Calculated properties

a-SiCN:H (39 at.% H, Si36N22C28H54), reaction Si-CH3 + HCl → Si-Cl + CH4 of one molecule with one Si-CH3 bond, at one 1.87 Å bond picked as typical, with the attacked Si bonded to 1 H and 3 C, and the leaving C to 3 H and 1 Si at angles of 105°, 113° and 114° to the bond, at the transition state; r²SCAN+rVV10 (remark: the glass is a bond-switching model; the highest of 2 saddles; a higher saddle may lie on the way); Bader charge of the attacked Si: 2.68 e; Bader charge of the leaving C: -0.62 e; Bader charge of the molecule's Cl: -0.74 e; Bader charge of the transferred H: 0.30 e
bare TiN(100) slab, reaction EtSH → SEt* + H* (by S-H scission, on the surface's metal atoms; EtSH = ethanethiol), 1.16 nm² cell; optB88-vdW//r²SCAN+rVV10 (remark: not checked against measurements); reaction energy (from the separated reactants to the adsorbed products): -1.13 eV